HSE06 gives Zn5Be2S5Se2 [R3m] a calculated direct band gap of 3.124 eV.

HSE06 gives CdGeCl4 [C2/m] a calculated direct band gap of 4.194 eV.

LC-ωPBE predicts that stannite-type CuMn2InSe4 [I-42m] (+1% uniaxial strain along [110], other dimensions held) has a calculated direct band gap of 6.408 eV and a largest on-site spin moment of 4.544 Bohr magnetons.

PBEsol gives ordered AlSb0.5P0.5 [I-42d] (under an applied pressure of 0.5 GPa) a calculated direct band gap of 0.657 eV.